Computed values

Compound	Space group	Case	Method	Remark	Result
Ca2 Ir1 La1 Sr1	P2/m, no. 10	-	HSE06 hybrid DFT	-	N(E) within ~0.4 eV of E$_{F}$ 0.609 states/eV per atom
C2 Hf4 N5 Ti3	R3m, no. 160	P$_{N}$ defect (site 2 of 5), 20% P-doped	r2SCAN meta-GGA	-	N(E) within ~0.4 eV of E$_{F}$ 0.319 states/eV per atom
Al6 Fe1	Cmcm, no. 63	-	r2SCAN meta-GGA	-	N(E) within ~0.4 eV of E$_{F}$ 0.297 states/eV per atom
C11b Cr$_{2}$Al	I4/mmm, no. 139	Si$_{Cr}$ defect, substituted fraction x = 1/18	r2SCAN meta-GGA	-	N(E) within ~0.4 eV of E$_{F}$ 0.708 states/eV per atom
Ag1 Ir1 Sc2	Fm$\bar{3}$m, no. 225	-	HSE06 hybrid DFT	-	N(E) within ~0.4 eV of E$_{F}$ 0.468 states/eV per atom
TiTaAl4	Cmcm	neutral H interstitial, 36-atom cell	MS-PBEl	-	N(E) within ~0.4 eV of E$_{F}$ 0.432 states/eV per atom
ScHf2Al3	Imma	-	HSE06 hybrid DFT	-	N(E) within ~0.4 eV of E$_{F}$ 0.575 states/eV per atom
Ir1 La1 O6 Sb1	P312, no. 149	neutral V$_{O}$ defect, 27-atom supercell	DFT (PBEsol)	-	N(E) within ~0.4 eV of E$_{F}$ 0.467 states/eV per atom; spin polarization around the Fermi energy -36.95 %; total magnetic moment per cell 2.991 μ_B; largest on-site spin moment 0.514 μ_B
LaY2In9	P4/mmm	Zr substituting for Y, 1 in 4	DFT (PBEsol)	-	N(E) within ~0.4 eV of E$_{F}$ 0.434 states/eV per atom
CaPtCuGa2	I-4m2	neutral Ga-on-Cu antisite, 25-atom cell	r2SCAN meta-GGA	-	N(E) within ~0.4 eV of E$_{F}$ 0.427 states/eV per atom
2H-TaS$_{2}$	P6$_{3}$/mmc, no. 194	Gd$_{Ta}$ defect, 12.5% Gd-doped	LDA+U	-	N(E) within ~0.4 eV of E$_{F}$ 0.573 states/eV per atom; spin polarization around the Fermi energy 2.60 %; total magnetic moment per cell 7.031 μ_B; largest on-site spin moment 6.887 μ_B
Al4 Pt4 Sr3	I$\bar{4}$2m, no. 121	Ge$_{Al}$ defect, substituted fraction x = 1/12	mBEEF	-	N(E) within ~0.4 eV of E$_{F}$ 0.423 states/eV per atom
Si1 Zr2	I4/mcm, no. 140	Li$_{Zr}$ defect, substituted fraction x = 1/16	HSEsol	-	N(E) within ~0.4 eV of E$_{F}$ 0.492 states/eV per atom
ordered Zr$_{0.5}$Ti$_{0.5}$N	P$\bar{3}$m1, no. 164	-	r2SCAN meta-GGA	-	N(E) within ~0.4 eV of E$_{F}$ 0.366 states/eV per atom
ordered VMoGe$_{1.5}$Si$_{2.5}$	Amm2, no. 38	Fe$_{V}$ defect (next to 3 Ge and 7 Si), substituted fraction x = 1/6	DFT-LDA	-	N(E) within ~0.4 eV of E$_{F}$ 0.354 states/eV per atom
Ni12 Si7 Zr2	P$\bar{3}$, no. 147	Ga$_{Si}$ defect (6-fold site), substituted fraction x = 1/14	r²SCAN+rVV10	doubtful: the average over energy may be far from the value at the Fermi level itself, and can even change the other way	N(E) within ~0.4 eV of E$_{F}$ 0.493 states/eV per atom